{"compound": "a Ge dangling bond (backed by two Si and one Ge) near the interface of SiO2 on relaxed Si0.75Ge0.25(001)", "system": "1.4 Å into the Si0.75Ge0.25 from interface 1, total charge 0, reaction: Ge• + H2 → Ge-H + H", "method": "HISS", "remark": "one path at one site in one model; the released atom ends up bonded, not free; an end point may not be fully relaxed; the same calculation in HSE06 missed its lab check", "transition-state energy, ETS, with the bare neutral dangling bond and H₂ in the gas phase as the energy zero [eV]": 1.58, "final-state energy relative to the isolated neutral dangling bond and gas-phase H₂ [eV]": 0.66, "reaction energy ΔEr with non-interacting reactants and non-interacting products [eV]": 1.39}